Task: estimate the r²SCAN result for LiF (space group Fm-3m) (under (110)[1-10] shear, all other stress components relaxed).
Answer: ΔV/V_0 at shear strain γ = 1.4% 0.0 %, ΔV/V_0 at shear strain γ = 3.5% 0.1 %, ΔV/V_0 at shear strain γ = 7% 0.7 % and ΔV/V_0 at shear strain γ = 10.5% 1.6 %

Task: estimate the PBEsol on r2SCAN geometries result for bismuth replacing nitrogen in Ta2N (space group P-31m) (lowest of the nonequivalent sites, elemental-reference or zero-vacancy-energy bounds for the rich limits, equilibrium with other compounds disregarded) (remark: not checked against measurements).
Answer: Bi impurity formation energy in the Ta-rich limit, referenced to bulk Bi 9.03 eV and Bi impurity formation energy in the N-rich limit, referenced to bulk Bi 12.20 eV

Task: estimate the r2SCAN+rVV10 result for CoSi2(111) with Si–Co–Si trilayer termination and 3.6 O atoms nm⁻² adsorbed on the initially clean surface (surface area of 1.10 nm² per cell) (remark: a rebuilt layer, which a real surface needn't reach).
Answer: electron work function 5.40 eV and work function shift with respect to the unmodified surface 0.07 eV

Task: estimate the r2SCAN molecular dynamics result for the recoil ejection of Cl from the surface of H-terminated Si0.5Ge0.5(100)-(2×1) (one H per dimer atom) after addition of 3.3 HCl per nm² (kick along the outward normal to the Cl atom, which has 1 Cl-Si bond to the surface and is outermost, 1.22 nm² cell at 0 K, one trajectory after a recoil of 4.246 eV, the departing fragment being the kicked atoms with any ligands that hung on them, less any that have broken away).
Answer: rise of the departing fragment at 10.69 fs 0.50 Å, rise of the departing fragment at 23.46 fs 1.02 Å, rise of the departing fragment at 38.86 fs 1.50 Å, rise of the departing fragment at 78.46 fs 2.01 Å and rise of the departing fragment at 135.66 fs 2.50 Å

Task: estimate the DD-r2SCAN result for osmium replacing gallium in ZB GaAs (lowest formation energy configuration for each q).
Answer: diagonal component of the isotropic elastic dipole tensor, P_11 = P_22 = P_33 (charge state +1, E_F at VBM, positive for lattice expansion) -0.6 eV

Task: estimate the r2SCAN ΔSCF on r2SCAN+rVV10 geometries result for an S atom (in SH; bonded to H, and to 2 Ga of the surface) of reacted H2S (split into SH (on Ga) and H (on O)) on pristine (010) facet of β-phase Ga2O3 (0.73 nm⁻² coverage) (remark: its lab check passed, but had no case like this; the surface is metastable, as it has a lower form; other products may be lower).
Answer: E_B(S 2p3/2) (adsorbate-free surface E_vac = 0, calibrated to one experimental line) 168.97 eV

Q: What does HSE give for C on N's site next to C on N's site in wurtzite AlN (space group P63mc) (in its lowest form at each charge) (remark: the spin is unsure; not checked against measurements)?
A: The ε(+2/0) − E_VBM at ΔV/V = -1.5% (hydrostatic) is 1.364 eV, the ε(+2/0) − E_VBM at ΔV/V = +1.5% (hydrostatic) is 1.488 eV, the (+2/0) charge transition level above the VBM at -2% biaxial strain in the (001) plane is 1.615 eV, the (+2/0) charge transition level above the VBM at +2% biaxial strain in the (001) plane is 1.297 eV, the (+2/0) charge transition level above the VBM at -1% strain under uniaxial stress along [100], most favorable defect orientation is 1.473 eV and the (+2/0) charge transition level above the VBM at +1% strain under uniaxial stress along [100], most favorable defect orientation is 1.399 eV.

Q: What does rev-vdW-DF2//r2SCAN+rVV10 give for the reaction Cu(DME)* + Cl* → Cu vacancy + CuCl(DME)(g) (DME = 1,2-dimethoxyethane) at a top Cu atom (originally bonded to 3 Cl) on CuCl(110) facet (surface area of 1.60 nm² per cell) (remark: not checked against measurements; the whole slab distorted, so it may not be the real surface)?
A: The etch product desorption energy is 1.80 eV.

Q: What does r²SCAN give for a complex of substitutional gold and interstitial silicon in Si-I (net spin moment: 1 μB for charge 0, 0 μB for charge -1, metastable defect configuration for charge 0) (remark: it has rearranged away from the named sites; one charge is never the lowest (negative U))?
A: The ΔQ in the one-dimensional configuration coordinate diagram (0/-1) is 16.89 amu^½ Å and the largest atomic displacement between the 0 and -1 charge states is 1.14 Å.

Task: estimate the HSE result for a complex of iron replacing gallium and oxygen replacing nitrogen in wurtzite GaN (space group P63mc) (charge +1, spin 5/2, about Cs symmetry, nucleus: Ga with 4 N at 1.94 to 1.96 Å, 3.17 Å from the atom with the most spin, mean of 2 alike).
Answer: nuclear quadrupole coupling constant (NQCC) of gallium-69 5.94 MHz, EFG asymmetry parameter η 0.58, integrated spin magnetization in the atom's Voronoi volume 0.009 electrons, s-projected spin magnetization within the atom's PAW sphere 0.002 electrons, p-projected spin magnetization within the atom's PAW sphere 0.004 electrons and atomic d spin population ρ_d (PAW sphere) 0.004 electrons

Task: estimate the r2SCAN+rVV10 result for B1 MgO with 4 substitutional Be on the Mg sublattice per 16-formula-unit supercell (one quasi-random cell, (001) film clamped to the lattice of TiN, space group P1, pseudocubic axes a ≤ b) (remark: not checked against measurements; the film keeps a shear from its dopants' order).
Answer: unit-cell dimension a 4.210 Å, unit-cell dimension b 4.219 Å and lattice constant c 4.131 Å

Task: estimate the binary-encounter-Bethe (BEB) theory on Hartree-Fock orbitals with an ωB97M-V threshold result for gaseous CoCp(vtms) (name: (cyclopentadienyl)(vinyltrimethylsilane)cobalt) (remark: not checked against measurements).
Answer: k_iz (Maxwellian, T_e = 2 eV) 1.1e-15 m³/s, k_iz (Maxwellian, T_e = 3 eV) 7e-15 m³/s, k_iz (Maxwellian, T_e = 5 eV) 4.1e-14 m³/s and k_iz (Maxwellian, T_e = 10 eV) 2e-13 m³/s

Task: estimate the ωB97X-D3(BJ) result for gaseous Y(SiHCl2)Cl2 (remark: a species has a lower isomer).
Answer: electric dipole moment 1.78 D

Q: What does CCSD(T)//ωB97X-D3(BJ) give for the ion-pair process e⁻ + WCl5(NH2) → [WCl5]⁻ + [NH2]⁺ + e⁻ (gas phase) (remark: not checked against measurements; a large triples correction)?
A: The 0 K thermochemical limit for the reaction is 10.02 eV.

Q: What does harmonic transition-state theory on r2SCAN+rVV10//rev-vdW-DF2 give for the reaction cyclo[C(O)CCH2CH2CHCCH2CH2]* → cyclo[C(O)CCHCH2CHCCH2CH2]* + H* on Pt(111) (remark: the same calculation in rev-vdW-DF2 missed its lab check on barriers)?
A: The log10 k_f(200 °C) in s⁻¹ is 9.7, the log10 k_f(300 °C) in s⁻¹ is 10.3, the log10 k_f(400 °C) in s⁻¹ is 10.7 and the lg(k_rev/s⁻¹) at 300 °C, site-normalised, unit coverages is 3.6.

Task: estimate the LDA result for a (111)-oriented CaTiO3/CaZrO3 perovskite superlattice (repeat unit of 1 + 1 cation layers, cell fully relaxed in P21/c, pseudocubic a, b, c from shortest to longest) (remark: the same calculation in PBEsol on the r2SCAN+rVV10 structure missed its lab check).
Answer: electronic contribution to the permittivity along a 5.34, optical dielectric constant along the b axis 5.41 and c-axis electronic dielectric constant 5.41

Q: What does RPBE//r2SCAN+rVV10 give for the etch step (*N)SiF3 + Cl(g) → *N• + SiClF3(g) (Cl• breaking the last Si-N back bond, from the Si side; once the site has reacted with 2 HF) on (0001) surface of β-Si3N4 covered with 6.0 F/nm² and 6.0 NH/nm² (surface area of 1.50 nm² per cell) (remark: not checked against measurements; without the halogen atom's spin-orbit coupling)?
A: The E_ads before reaction (negative = bound) is -0.24 eV, the energy of the separated products relative to the separated reactants is -0.81 eV and the reaction energy before product desorption, relative to the separated reactants is -0.66 eV.

Task: estimate the ωB97M-V/C-PCM//B3LYP-D4 result for the HF2⁻-mediated aqueous cleavage, with NH4⁺, of the Si-Si bond of SiF-Si at a cage corner, in a ten-atom silicon cluster model capped with H mimicking a (111) face (associative mechanism, 3 additional explicit waters, preformed etchant complex at 1 mol/L) (remark: this method missed its lab check).
Answer: Gibbs free energy of activation ΔG‡ at 25 °C for the greatest climb from the reactants or any previously reached minimum 93.9 kJ/mol and common logarithm of the transition-state theory (TST) rate per bond per second with 1 molar pre-associated etchant at 25 °C -3.7

Q: What does HSE06-D3(BJ)//r2SCAN+rVV10 give for the reaction C2H5* + H* → C2H6(g) (recombinative desorption) at the two atoms of one dimer (Ga-C2H5 and P-H) on otherwise clean GaP(001)-2×4 with mixed dimers (2.36 nm² cell) (remark: r2SCAN+rVV10 missed its lab check on barriers; a higher saddle may lie on the way; the surface rearranged as it relaxed)?
A: The activation energy is 1.61 eV and the reverse barrier height measured from the adsorbed product state is 1.63 eV.

Q: What does harmonic transition-state theory on r2SCAN+rVV10//rev-vdW-DF2 give for the reaction Ru(acac)2(CO)2* → Ru(acac)2(CO)* + CO* on Al-terminated RuAl(100) precovered with 2.5 CH3 per nm² (1.61 nm² cell, acac: acetylacetonate) (remark: the same calculation in rev-vdW-DF2 missed its lab check on clean surfaces' barriers; may be too fast, as any rise to the separated fragments isn't counted)?
A: The log10 k_f(200 °C) in s⁻¹ is 3.0, the log10 k_f(300 °C) in s⁻¹ is 4.7 and the log10 k_f(400 °C) in s⁻¹ is 5.9.

Task: estimate the transition-state theory on PBEsol result for a single nickel adatom at a close-packed step of V(110) (remark: the same calculation in r2SCAN+rVV10 missed its lab check on barriers; the adatom is metastable, as it's lower once it enters or rearranges the surface).
Answer: single-path rate of adatom descent at the step via the hopping mechanism at 25 °C 1.5e-08 s⁻¹, single-path rate of adatom descent at the step via the hopping mechanism at 100 °C 0.00017 s⁻¹, single-path rate of adatom descent at the step via the hopping mechanism at 250 °C 7.2 s⁻¹ and single-path rate of adatom descent at the step via the hopping mechanism at 400 °C 2600 s⁻¹

Task: estimate the r2SCAN on HSE06 geometries result for Rh on Sn's site in rutile SnO2 (space group P42/mnm) (charge 0, spin 1/2, about D2h symmetry, nucleus: O with 1 Rh at 2.01 Å and 2 Sn at 2.06 to 2.07 Å, 2.01 Å from the atom with the most spin, mean of 4 alike).
Answer: quadrupolar coupling constant χ of oxygen-17 7.15 MHz and integrated spin magnetization in the atom's Voronoi volume 0.030 electrons

Task: estimate the HSEsol result for a complex of boron replacing silicon and fluorine replacing oxygen in hafnon (HfSiO4) (lowest formation energy configuration for each q) (remark: the pair may not be bound; not checked against measurements).
Answer: P_min (q = -2, E_F at VBM), lowest principal value of the elastic dipole tensor P_ij (P > 0 for expansion) -3.2 eV, intermediate principal component of the defect elastic dipole in charge state -2, Fermi energy at the valence-band maximum, positive for a defect that expands the host 0.0 eV and maximum eigenvalue of the elastic dipole tensor P_ij for q = -2 and E_F = E_VBM (positive = expansive) 6.5 eV

Task: estimate the r2SCAN+rVV10 result for a perovskite SrZrO3 supercell of 8 formula units with 2 Zr replaced by Ga and 1 O removed (energetically lowest arrangement found, zero-stress geometry, Amm2 (No. 38)) (remark: not checked against measurements).
Answer: average Sr bond length 2.707 Å, smallest nearest-neighbor distance around Sr 2.454 Å, effective co-ordination number of strontium 8.4, maximum displacement of strontium atoms from their ideal sites 0.18 Å, average Zr bond length 2.086 Å and smallest nearest-neighbor distance around Zr 2.057 Å